Calculated properties

α-cristobalite SiO2(101) slab with single (Q3) silanols at a coverage of 4.9 nm⁻², surface O atom (bonded to H and Si, and to Hf of the adsorbate; 0.1 Å above the adsorbate-free surface's top heavy atom; one of 2 alike) beside intact adsorbed HfF4, at a coverage of 0.61/nm² by r²SCAN ΔSCF on r²SCAN+rVV10 geometries (remark: its lab check passed, but had no case like this) => O 1s XPS peak position on a binding-energy scale zeroed at the adsorbate-free surface's vacuum level and calibrated with one measured line 539.70 eV, EB(O 1s) − EB(substrate O 1s) 1.73 eV, O 1s CLS in the initial-state approximation, relative to the substrate peak 1.22 eV, core-hole screening contribution to the O 1s BE shift relative to the substrate signal 0.51 eV
hydroxyl-covered (0001) face of alpha-Al2O3 bearing 15.3 bridged OH groups per square nanometre, surface O atom (bonded to H and 2 Al, and to Al of the adsorbate; donating an H bond to O; 0.1 Å below the adsorbate-free surface's top heavy atom) beside the adsorbed product of the step O-AlMe2* + O3 → O-AlMe(OOOMe)* (earlier: AlMe3 monomer binds at O-H and loses Me as CH4), at a coverage of 0.73/nm² by HSE06 ΔSCF on r²SCAN+rVV10 geometries (remark: its lab check passed, but had no case like this; the product may have lower forms) => O 1s XPS peak position on a binding-energy scale zeroed at the adsorbate-free surface's vacuum level and calibrated with one measured line 535.83 eV, EB(O 1s) − EB(substrate O 1s) 1.67 eV
H-covered Si(100)-p(2×1) with all dimers doubly occupied (one H per dimer Si), O atom (bonded to 2 Si of the surface) of reacted MoO2Cl2 (split into Cl2HMoO (with H from the slab, on Si) and O (on Si)), at a coverage of 0.85/nm² by PBEsol ΔSCF on r²SCAN+rVV10 geometries (remark: its lab check passed, but had no case like this; other products may be lower) => O 1s XPS peak position on a binding-energy scale zeroed at the adsorbate-free surface's vacuum level and calibrated with one measured line 535.80 eV
fluorinated monoclinic HfO2(-111), with 18.3 F per nm², surface O atom (bonded to 3 Hf; 3.2 Å below the adsorbate-free surface's top heavy atom) beside intact adsorbed SiMe2(NMe2)2, coverage 0.76 per nm² by PBEsol ΔSCF on r²SCAN+rVV10 geometries (remark: its lab check passed, but had no case like this; the surface is metastable, as it has a lower form; a bond of the surface opens) => O 1s XPS peak position on a binding-energy scale zeroed at the adsorbate-free surface's vacuum level and calibrated with one measured line 537.45 eV, EB(O 1s) − EB(substrate O 1s) -0.38 eV